DFT results

- monoclinic Al₅KS₈ (C2/m): r2SCAN formation energy per atom -1.30 eV per atom
- monoclinic MnGeF₆ (P2₁/c): r2SCAN+U n(F 2p) per atom summed over filled states 5.6, fluorine 2p band centre (filled states only, valence band top at zero) -4.20 eV
- La2Mg3Co2Al (Cm): r2SCAN n(Al 3p) per atom summed over filled states 2.6, centre of gravity of the occupied Al 3p states with respect to the Fermi energy -2.14 eV
- monoclinic SnLaF₅ (C2/c): r2SCAN me*[001] 0.93 m0, electron effective mass me* along the b direction 1.4 m0